Calculations on trigonal BaBi2O6 (P-31m) with r2SCAN+rVV10 yield a G-modulus of 33 GPa and an E-modulus of 86 GPa.
Calculations on Zr3AlC (P4/mbm) with DFT-r2SCAN yield a G-modulus of 85 GPa and an E-modulus of 212 GPa.
With DFT-r2SCAN, we obtain for hexagonal Fe3Si2Zr (P6/mmm) a G-modulus of 100 GPa and an E-modulus of 247 GPa.
Calculations on rhombohedral AsHf2Te2 (R-3m) with DFT-PBEsol yield a G-modulus of 28 GPa and an E-modulus of 69 GPa.
Calculations on monoclinic CNbTi3 (C2/m) with DFT-r2SCAN yield a G-modulus of 60 GPa and an E-modulus of 160 GPa.
Calculations on tetragonal Co5Ga4Mn (P4/mmm) with DFT-r2SCAN yield a G-modulus of 92 GPa and an E-modulus of 236 GPa.
Calculations on MgHg3Se4 (I-42m) with r2SCAN+rVV10 yield a G-modulus of 13 GPa and an E-modulus of 37 GPa.
Calculations on tetragonal Ba2CuO4Sc (P4/mmm) with r2SCAN+U yield a G-modulus of 37 GPa and an E-modulus of 100 GPa.
Calculations on HfZr2N4 (Pnma) with DFT-r2SCAN yield a G-modulus of 101 GPa and an E-modulus of 262 GPa.
With DFT-r2SCAN, we obtain for orthorhombic Bi5IO7 a G-modulus of 21 GPa and an E-modulus of 49 GPa.
Calculations on orthorhombic Bi4Ca3 (Fdd2) with DFT-r2SCAN yield a G-modulus of 17 GPa and an E-modulus of 44 GPa.
With DFT-r2SCAN, we obtain for hexagonal Al3AuTa2 (P6_3/mmc) a G-modulus of 112 GPa and an E-modulus of 277 GPa.
Calculations on Y5Au2 (C2/c) with DFT-r2SCAN yield a G-modulus of 24 GPa and an E-modulus of 64 GPa.
With r2SCAN+rVV10, we obtain for orthorhombic In4La3Mg7 (Immm) a G-modulus of 26 GPa and an E-modulus of 67 GPa.
With r2SCAN+rVV10, we obtain for trigonal I3La4Sn2 (P-3m1) a G-modulus of 14 GPa and an E-modulus of 35 GPa.
With DFT-r2SCAN, we obtain for monoclinic Ba2LaO6Ta (C2/m) a G-modulus of 45 GPa and an E-modulus of 122 GPa.
With DFT-r2SCAN, we obtain for MgHf3N (Cmcm) a G-modulus of 78 GPa and an E-modulus of 194 GPa.
With DFT-PBEsol, we obtain for orthorhombic In4Mg2Ti (Cmmm) a G-modulus of 21 GPa and an E-modulus of 56 GPa.
Calculations on tetragonal Mn2Ta3 (I4/mmm) with DFT-r2SCAN yield a G-modulus of 117 GPa and an E-modulus of 303 GPa.
With DFT-r2SCAN, we obtain for tetragonal Ag2BaF4 (I4_1/a) a G-modulus of 9 GPa and an E-modulus of 26 GPa.
Calculations on orthorhombic O5Pb3Ti (Pmmn) with DFT-r2SCAN yield a G-modulus of 23 GPa and an E-modulus of 59 GPa.
With DFT-r2SCAN, we obtain for tetragonal GaLi4Zn3 (P-4m2) a G-modulus of 36 GPa and an E-modulus of 87 GPa.
Calculations on FeRh4Si2 (R-3m) with DFT-r2SCAN yield a G-modulus of 96 GPa and an E-modulus of 252 GPa.
Calculations on Hf2Fe3Al (R-3m) with DFT-r2SCAN yield a G-modulus of 92 GPa and an E-modulus of 225 GPa.